Computed values

With SG4, we obtain for the (1 1 0) surface of HfTaC$_2$ (P4/nmm) (9.0 Å thick film) a work function φ of 3.49 eV.
With GGA-PBEsol, we obtain for the (10$\bar{1}$0) surface of Y$_2$ZrIr$_3$ (P6$_3$/mmc) (9.8 Å thick film) a work function φ of 3.53 eV.
With GGA-PBEsol, we obtain for the (001) surface of Hf3ZnGa3 (C2/m) (12.3 Å film) a work function φ of 4.25 eV.
Calculations on the (0001) surface of RhCo3 (P63/mmc) (6.1 Å film) with HSE03 (remark: doubtful: the cells may be in different spin or electronic states, so their differences needn't come from the stated change) yield a work function φ of 4.52 eV.
With r²SCAN, we obtain for the (0 0 1) surface of CaNi$_4$Ge$_6$ (I$\bar{4}$2m) (8.7 Å thick film) a work function φ of 4.52 eV.
With GGA-PBEsol, we obtain for the (10$\bar{1}$0) surface of beta-calcium nitride (5.3 Å thick film) a work function φ of 2.61 eV.
Calculations on the (1 0 0) surface of NbSiSb (P4/nmm) (3.6 Å thick film) with TASK yield a work function φ of 4.08 eV.
Calculations on the (10$\bar{1}$0) surface of cobalt antimonate (P$\bar{3}$1m) (9.0 Å thick film) with GGA-PBEsol (remark: not the ground state) yield a work function φ of 5.94 eV.
With TASK, we obtain for the (0 1 0) surface of CrPd$_2$Au$_6$ (C2/m) (7.9 Å thick film) (remark: not the ground state) a work function φ of 4.54 eV.
With GGA-PBEsol, we obtain for the (110) surface of TaCo4Al5 (P4/mmm) (6.0 Å film) a work function φ of 4.73 eV.
Calculations on the (11$\bar{2}$0) surface of Zr$_2$GaN (R3m) (8.1 Å thick film) with HISS yield a work function φ of 2.99 eV.
With HSE, we obtain for a (0001)-oriented film of CoPd (approx. thickness: 8 Å, orientation: {111} (parent cubic basis), substitution: Ag for outermost Pd) (remark: doubtful) a work function φ of 4.33 eV.